Q: What does r²SCAN+D3(BJ) give for CCl3F3Pb (C2/m)?
A: The formation enthalpy is -1.2 eV per atom.

Q: What does SevenNet-l3i5 (machine-learned potential) give for Cd2HgTe3 (I4/mmm, no. 139)?
A: The formation enthalpy is -0.2 eV per atom.

Q: What does r2SCAN meta-GGA give for PbSn2Te3 (P-3m1, no. 164)?
A: The formation enthalpy is -0.3 eV per atom.

Q: What does PET-OMat-S (machine-learned potential) give for B2 CuZr?
A: The formation enthalpy is -0.1 eV per atom.

Task: estimate the r2SCAN meta-GGA result for Mg5Zn (Amm2, no. 38).
Answer: formation enthalpy 0.0 eV per atom

Q: What does TM give for Sb4TeSe3I4 (P3m1, no. 156) (remark: doubtful: it includes the strain energy of another functional's geometry)?
A: The formation enthalpy is -0.4 eV per atom.

Task: estimate the MACE-MPA-0 (machine-learned potential) result for MnPt5Zn4 (P4/mmm, no. 123).
Answer: formation enthalpy -0.5 eV per atom

Q: What does RPA@r²SCAN give for InAlSe2 (P4/mmm)?
A: The formation enthalpy is -0.5 eV per atom.